Calculated properties

Task: estimate the the learned potential PET-MAD (on structures that it relaxed and DFT didn't) result for Li₇Ag₅S₆ (P1) (ion: Ag, by: vacancy).
Answer: activation energy for Ag vacancy hopping (machine-learned force field) 0.18 eV and Em(V_Ag) for 3D percolation (MLIP) 0.29 eV